We ran PET-OMat-S (machine-learned potential) on Ga2S2Se2Zn (P1, triclinic) and found that its θ_D from the mean sound velocity is 285.4 K.